Calculated properties

We ran r²SCAN on hexagonal TbH3O3 and found that its formation energy is -2.07 eV/atom. When the Rh8Cr (110) surface (space group I4/mmm) (11.3 Å film) is calculated with mBEEF, the calculated band gap is 0.00 eV. We ran PET-MAD-S 1.6 (machine-learned potential) on ScInTe2 (space group R-3m) and found that its formation energy is -1.02 eV/atom. When the GaPd2CaGe (100) surface (space group P4/nmm) (4.2 Å film) is calculated with r2SCAN+rVV10+SOC (remark: doubtful: it includes the strain energy of another functional's geometry), the surface energy is 1.20 J/m2. We ran HSE06 on Ga substituting for Fe in cubic perovskite FeSrO3 (space group Pm-3m) (1 in 7) and found that its density of states within about 0.4 eV of the Fermi level is 0.067 states/eV per atom, its spin polarisation near the Fermi level is 71.02 %, its net spin moment of the cell is 23 μB and its largest spin moment on one atom is 3.439 μB. We ran HSE06 on KRb3Cl8 (space group P1) (remark: doubtful: it includes the strain energy of another functional's geometry) and found that its energy of mixing from KCl2 and RbCl2 in the C2/m structure is 2.782 meV/atom. When an ultrathin sheet of Ge2SeTe is calculated with SG4 (remark: doubtful), the ionization energy is 3.92 eV. When a neutral vacant S site (next to 3 Hf) in SnHfS2Te2 (space group P3m1) (24-atom cell, from the pure elements) is calculated with optB88-vdW, the formation energy is 4.72 eV. When CdK2GeO4 (space group I-4) is calculated with HSE06, the formation energy is -1.63 eV/atom. When Pt19Ir2Rh15 (space group Cm) (close pair) is calculated with HSE06, the density of states within about 0.4 eV of the Fermi level is 1.114 states/eV per atom. We ran GGA-PBEsol on the neutral O interstitial in In2Sc2S (space group R-3m) (35-atom cell, from the pure elements) and found that its formation energy is -3.67 eV. We ran GGA-PBEsol on Cd2ZnCuSc3Si2 (space group Amm2) and found that its formation energy is -0.53 eV/atom. When the IrNaS2 (10-10) surface (space group P-3m1) (9.4 Å film) is calculated with HSE06, the surface energy is 0.94 J/m2. When a neutral Mg vacancy in Ba3MgO (space group Pm-3m) (40-atom cell) is calculated with GGA-PBEsol, the density of states within about 0.4 eV of the Fermi level is 0.929 states/eV per atom. We ran r2SCAN+rVV10 on a neutral vacant Ga site in GaCu2Ni5 (space group I4/mmm) (32-atom cell) and found that its density of states within about 0.4 eV of the Fermi level is 0.823 states/eV per atom, its spin polarisation near the Fermi level is -48.48 %, its net spin moment of the cell is 7.906 μB and its largest spin moment on one atom is 0.599 μB. We ran r2SCAN+D3(BJ) on Sn3TaS2Se6 (space group P3m1) and found that its density of states within about 0.4 eV of the Fermi level is 0.201 states/eV per atom. When AlInS2 (space group P-1) is calculated with r²SCAN, the bulk modulus is 22 GPa. When the RhLaNP (100) surface (space group P4/nmm) (3.9 Å film) is calculated with r²SCAN, the mean distance to the nearest neighbour is 2.017 Å, the distance between the film's outermost nuclei is 2.076 Å and the shortest distance between two atoms is 1.734 Å. We ran HISS on the (110) surface of MnCoO4 (space group Imma) (6.0 Å film) (remark: doubtful: this k-mesh is coarse for a metal) and found that its electron affinity is 5.60 eV. We ran HSE06 on the Zn4CdSe2Te3 (11-20) surface (space group R3m) (8.4 Å film) and found that its calculated band gap is 2.51 eV. We ran GGA-PBEsol on GaNiPt (space group C2/m) and found that its volume is 13.1 Å³/atom. When Mo substituting for Ge in GeSe2 (space group I-42d) (1 in 10) is calculated with HSE06, the lattice constant a is 6.002 Å, the lattice constant c is 9.667 Å, the mean distance from the doped site to its 4 nearest neighbours is 2.357 Å and the change in volume per atom is 1.244 %. When the SnIn3 (100) surface (space group I4/mmm) (7.0 Å film) is calculated with r²SCAN, the mean distance to the nearest neighbour is 3.269 Å, the distance between the film's outermost nuclei is 4.686 Å and the shortest distance between two atoms is 3.242 Å. When the GaHf2N (11-20) surface (space group R-3m) (9.5 Å film) is calculated with HSE06 (remark: doubtful: it includes the strain energy of another functional's geometry), the surface energy is 1.98 J/m2. We ran r²SCAN on MoZr3Si2 (space group Pmc2_1) and found that its density of states within about 0.4 eV of the Fermi level is 0.659 states/eV per atom. When Al4Si4Te3Se (space group Pm) is calculated with r2SCAN+rVV10, the volume is 26.3 Å³/atom. We ran GGA-PBEsol on Al2Ga2InN5 (space group I4mm) and found that its elastic Debye temperature is 710.4 K. We ran SCAN+rVV10 on SnNi2BaSb (space group P4/nmm) and found that its density of states within about 0.4 eV of the Fermi level is 0.655 states/eV per atom. When the (001) surface of FeAlGe (space group P4/nmm) (16.4 Å film) is calculated with HSE06, the work function is 3.87 eV. We ran PBEsol+DMFT on a neutral Pd vacancy in MnPdP (space group P4/nmm) (24-atom cell) and found that its largest lasting moment of a d shell in the paramagnet is 1.893 μB and its largest instantaneous moment of a d shell is 2.570 μB. When the CuPd2Zr (100) surface (space group Pmmn) (4.6 Å film) is calculated with r²SCAN, the mean distance to the nearest neighbour is 2.620 Å, the distance between the film's outermost nuclei is 2.934 Å and the shortest distance between two atoms is 2.582 Å. We ran PET-OMat-S (machine-learned potential) on a neutral Al antisite on the U site in Al2Au2U (space group Cmme) (30-atom cell, from the pure elements) (remark: not the ground state; doubtful) and found that its formation energy is 1.24 eV.